First-principles data

compound, system, functional, remark, net Bader charge of the nitrogen atom in the ground state [e], Bader charge of N with the core hole (hole charge included) [e], core-hole-induced increase in the adsorbate's Bader electron count (overestimates CT)
bare monoclinic ZrO2(-111), "N atom (in C6H18N3Zr; bonded to 2 C and Zr) of reacted Zr(NMe2)4 (split into C6H18N3Zr (on O and Zr) and C2H6N (on Zr)), coverage 0.75 per nm²", r2SCAN on r2SCAN+rVV10 geometries, other products may be lower, -1.30, -1.21, 0.25